DFT results

N on O's site in cubic Y2O3 (Ia-3) (net spin 1 μB at charge +2 and 0 μB at charge +1) was studied in DD-r²SCAN (remark: one charge is never the lowest (negative U); the spin is unsure; the host also self-traps holes; such values missed their lab check), where its FWHM at 0 K of the luminescence from hole capture by a centre of charge +1 equals 0.60 eV. Within hybrid DFT (HSE06), a substitutional Zn atom paired with C at an interstitial site in silicon-I (total magnetization (μB): 1 for q = -1, 0 for q = -2, metastable minimum for q = -1) (remark: the same atoms are lower as another defect; such values missed their lab check) is found to have a FWHM at 0 K of the luminescence from hole capture by a centre of charge -2 of 0.13 eV. Within DD-r²SCAN, a Ge substitutional on Hf in hafnon (hafnium silicate) (spin state with total moment 0 μB for defect charge 0 and 1 μB for defect charge -1) (remark: one charge is never the lowest (negative U); such values missed their lab check) is found to have a free-to-bound emission linewidth at 0 K (electron capture in charge state 0) of 0.70 eV and a FWHM at 0 K of the luminescence from hole capture by a centre of charge -1 of 0.58 eV. Within hybrid DFT (HSE06), a C substitutional on O paired with an O-site vacancy in monoclinic hafnium oxide (#14) (at O sites with 4 Hf neighbors (average 2.20 Å) and 3 Hf neighbors (average 2.08 Å), spin moment 1 μB in the +3 charge state and 0 μB in the +2 charge state, with the +3 charge state in a metastable structure) (remark: it has rearranged away from the named sites; one charge is never the lowest (negative U); the host also self-traps holes; such values missed their lab check) is found to have a FWHM at 0 K of the luminescence from hole capture by a centre of charge +2 of 0.47 eV.